Formula  Symmetry  System  Theory  Remark  Magnetization M [μB/atom]
Mn3Co3Ni2  Immm  -  r2SCAN  -  1.78
PrTiGe  P4/nmm, tetragonal  -  r2SCAN  doubtful  1.33
MnFe5CoGe  P2/m, monoclinic  -  r2SCAN  -  2.19
Fe4P5O13  P-1, triclinic  -  vdW-DF2  not the ground state; doubtful: the cells may be in different spin or electronic states, so their differences needn't come from the stated change  0.79
MgNiO2  Pmmm  -  TASK  -  0.00
V2Al  I4/mcm, tetragonal  -  PBEsol  -  0.18
ReCo2Ge  Fm-3m, cubic  -  r2SCAN  -  1.23
Fe3Co3Pt2  Pmm2  -  SOGGA  -  1.67
ScMnSn  Pnma, orthorhombic  -  MVS  -  0.00
Sc3VO6  R3  -  r2SCAN  -  0.20
NdPd2Sn2  I4/mmm  on the lattice of NdPd2Ge2  mBEEF  -  0.72
CsReF6  R-3  -  optB86b-vdW  -  0.25
D019 Ni3In  -  -0.8% uniaxial strain along [0001]  HSEsol  -  0.40
BaCu3O4  Cmmm, orthorhombic  -  r2SCAN  doubtful  0.00
SrMnZnAs  P4/nmm  -  PBEsol  -  0.42
Ag2Sb2MnSe6  C2, monoclinic  C2 order with 44% unlike pairs  r2SCAN  -  0.35
Nd2Ru2Al2C  C2/m, monoclinic  -  PBEsol  -  0.96
InFeGaF6  C2, monoclinic  spins up-down-up-down  PBEsol  -  0.00
Ni5LiP  P4/mmm, tetragonal  +3% uniaxial strain along [110]  HSE06  doubtful: the cells may be in different spin or electronic states, so their differences needn't come from the stated change  0.17
Sn2Mn3S3Se2  R3m  on the lattice of Sn2Cd3S3Se2  r2SCAN  -  1.48
CrFe5Al4  P4/mmm, tetragonal  -  LDA  -  0.13
MnCoNiAu6  Cm, monoclinic  -  r2SCAN  -  0.75
Fe5Pt3  I-4m2, tetragonal  at 1.5 GPa  r2SCAN  -  1.97
TiCo6Si5  Cmmm, orthorhombic  -  PBEsol  -  0.07